formula & symmetry & functional & density of states within about 0.2 eV of the Fermi level [states/eV per atom] \\
\hline
CoPdP & P4/nmm & r²SCAN & 0.253 \\